Calculated properties

CdAl7Ir2Sr2 [P2/m] / r²SCAN / ⟨d_NN⟩ (Sr site, 13-fold coordination): 3.398 Å